## Ba2YMoO6(1-10) slab [P-1], O termination above YMoO2, from the bulk band edges
r2SCAN+U results
CBM depth below vacuum: 3.1 eV

## KNH2 [P21/m], (110) surface, ending in H over H and KN, from the bulk band edges
HSE06 results
CBM depth below vacuum: 0.0 eV